First-principles data

[HSE06] wolframite InNbO4 (001), 10.3 Å thin film: theoretical band gap = 4.2 eV
[PBEsol] HgZnS2 in R3m: theoretical band gap = 0.4 eV
[HISS] AuCuF6 in P21/c: theoretical band gap = 0.4 eV
[r2SCAN-L] Pt8Sn in I4/mmm: theoretical band gap = 0.0 eV
[HSE06@PBE] CdSe, (10-10) slab, about 11 Å thick, with tellurium in place of the outermost selenium: theoretical band gap = 1.5 eV
[HSE06] CoCrP2 (001) in P21/m, 17.3 Å thin film: theoretical band gap = 0.0 eV
[HISS] RuNbO4 (110) in I41md, 4.8 Å thin film: theoretical band gap = 3.2 eV
[PBEsol] B4PAsBi2 in R3m (remark: doubtful: the gap is so narrow that the bands may be crossed or inverted): theoretical band gap = 0.0 eV